FeGa2 (P4/mmm, no. 123), on the lattice of FeSi2 / GGA-PBE / mean NN distance: 2.337 angstrom / mean distance d_avg of the 5 nearest atoms from the Ga site: 2.364 angstrom
HfCrSb2 (P-3m1, no. 164), +2% biaxial strain in the (0001) plane, other dimensions held / GGA-PBEsol / mean NN distance: 2.779 angstrom / minimum first-shell distance around Hf: 2.930 angstrom / longest Hf–X distance (X = first-shell neighbor): 3.132 angstrom
Tl2Pb2CuO6 (I4/mmm, no. 139), on the lattice of Tl2Ba2CuO6 / GGA-PBE / mean NN distance: 2.137 angstrom / mean distance d_avg of the 13 nearest atoms from the Pb site: 2.981 angstrom
Sn2Ge2SeTe3, 2D form, +0.8% biaxial strain in its plane / rev-vdW-DF2 / mean NN distance: 2.790 angstrom / thickness between the outermost atoms: 8.771 angstrom / minimum first-shell distance around Se: 2.733 angstrom / longest Se–X distance (X = first-shell neighbor): 2.886 angstrom
CsLaS2 (R-3m), +3% shear strain between [0001] and [1-100] / GGA-PBE / mean NN distance: 3.060 angstrom / minimum first-shell distance around La: 2.916 angstrom / longest La–X distance (X = first-shell neighbor): 2.936 angstrom
wurtzite CdS (P63mc), +2% biaxial strain in the (10-10) plane, other dimensions held / GGA-PBEsol / mean NN distance: 2.554 angstrom / minimum first-shell distance around S: 2.554 angstrom / longest S–X distance (X = first-shell neighbor): 2.568 angstrom
GeBi4Te7 (P-3m1, no. 164), +4.5% shear strain between [11-20] and [1-100] / rev-vdW-DF2 / mean NN distance: 3.058 angstrom / minimum first-shell distance around Ge: 2.990 angstrom / longest Ge–X distance (X = first-shell neighbor): 3.058 angstrom
Y2CoAgBi2 (R3m, no. 160), +2% biaxial strain in the (0001) plane, other dimensions held / GGA-PBEsol / mean NN distance: 2.765 angstrom / minimum first-shell distance around Ag: 2.947 angstrom / longest Ag–X distance (X = first-shell neighbor): 2.999 angstrom